Simulation summary

Calculations on HfSc2N3 (space group I4/mmm, #139) with r²SCAN yield a formation energy of -2.2 eV/atom.

With HSE06, we obtain for PtCd23Se24 (space group C2/m, #12) (no spin) a formation energy of -0.6 eV/atom.

With r2SCAN+rVV10, we obtain for HfMg2O4 (space group R-3m, #166) a formation energy of -3.2 eV/atom.

With r²SCAN, we obtain for Ga2ZnNi3 (space group P-3m1, #164) a formation energy of -0.3 eV/atom.

Calculations on SnZnAg2S4 (space group Pc, #7) with r2SCAN+rVV10 yield a formation energy of -0.5 eV/atom.

With r²SCAN, we obtain for Al4Ti18Mg2C15 (space group C2/m, #12) a formation energy of -0.8 eV/atom.

With r2SCANh, we obtain for Pt3SrO6 (space group Cmmm, #65) a formation energy of -1.2 eV/atom.

With r²SCAN, we obtain for ordered W0.5Mo0.5O3 (space group P-1, #2) a formation energy of -2.2 eV/atom.

With r²SCAN, we obtain for Re3C2 (space group P63/mmc, #194) a formation energy of 0.0 eV/atom.

Calculations on Mo6CTe8 (space group R-3) with r²SCAN yield a formation energy of -0.2 eV/atom.

With r²SCAN, we obtain for yavapaiite-type BaHfP2O8 a formation energy of -3.1 eV/atom.

Calculations on Ca14KB5N15 (space group P4/m, #83) with r²SCAN yield a formation energy of -1.2 eV/atom.

Calculations on W6Zn5K4O25 (space group R3, #146) with r²SCAN yield a formation energy of -2.1 eV/atom.

With r2SCAN0, we obtain for In8Sc7AcF48 (space group R-3, #148) a formation energy of -3.6 eV/atom.

Calculations on Sn2Ni30Hf8C (space group P4/mmm, #123) (no spin) with r²SCAN yield a formation energy of -0.3 eV/atom.

Calculations on MgAs2O6 (space group C2/c, #15) with r²SCAN yield a formation energy of -1.7 eV/atom.

Calculations on Zn2Cd2Ti4B7 (space group P-3m1, #164) with r²SCAN yield a formation energy of -0.8 eV/atom.

With r2SCAN+rVV10, we obtain for Sn2Mg6NaK2RbO12 (space group C2/m, #12) a formation energy of -2.4 eV/atom.

With r2SCAN+U, we obtain for Cu5AuGe5BO18 (space group P1) a formation energy of -1.4 eV/atom.

Calculations on TaHf2ScC4 (space group P4/mmm, #123) with r²SCAN yield a formation energy of -0.9 eV/atom.

Calculations on Al2Ga2Sb3As (space group P-4m2, #115) with r2SCAN+rVV10 yield a formation energy of -0.3 eV/atom.

Calculations on WSi2 (space group Fddd, #70) with r²SCAN yield a formation energy of -0.3 eV/atom. In the lab, WSi2 (C11 tetragonal, I4/mmm) shows a formation enthalpy of -22 kcal/mol.

With r2SCAN+rVV10, we obtain for Al2Zn2Te5 (space group C2, #5) a formation energy of -0.5 eV/atom.

With r²SCAN, we obtain for AlMg2O2N (space group I4/mmm, #139) a formation energy of -2.4 eV/atom.

Calculations on MoBi23As8Te24 (space group P1, #1) with r2SCAN+rVV10 yield a formation energy of -0.1 eV/atom.

With r²SCAN, we obtain for ScMg2Sr2LiN4 (space group P21/c, #14) a formation energy of -1.0 eV/atom.

Calculations on Ba2TlF7 (space group P212121, #19) with r²SCAN yield a formation energy of -3.4 eV/atom.

Calculations on Ti8CdB14Sb (space group Pmn21) with r²SCAN yield a formation energy of -1.0 eV/atom.

Calculations on AgLiO (space group I4/mmm, #139) with r²SCAN yield a formation energy of -1.1 eV/atom.

Calculations on Al6Cu7TlO14 (space group R-3, #148) with r²SCAN yield a formation energy of -2.0 eV/atom.

Calculations on SnSr3SeS3 (space group Pmn21, #31) with r²SCAN yield a formation energy of -1.9 eV/atom.

With r2SCAN+U+rVV10, we obtain for NiMo3F20 (space group P-1) a formation energy of -2.5 eV/atom.